Calculated properties

We ran PBE on ordered Ta0.5Nb0.5S4 (P422, No. 89) and found that its density of electronic states g(E) within roughly 0.2 eV on either side of the Fermi level is 0.230 states/eV per atom.

We ran PW91 on a sheet of SnPtS2Se2 (+2.4% biaxial strain in its plane) and found that its hole eff. mass (directional harmonic avg.) is 0.459 m_0.